Simulation summary

gaseous WCp(CO)(NO)⁺, doublet, cation of: carbonyl(cyclopentadienyl)(nitrosyl)tungsten; ωB97X-D3(BJ); Hirshfeld spin population on the carbonyl ligand: 0.16; Hirshfeld spin population on the nitrosyl ligand: -0.28
gaseous RhCp(CO)(NCMe)⁺, doublet, cation of: (acetonitrile)(carbonyl)(cyclopentadienyl)rhodium; ωB97X-D3(BJ); Hirshfeld spin population on the carbonyl ligand: 0.06; Hirshfeld spin population on the acetonitrile ligand: 0.04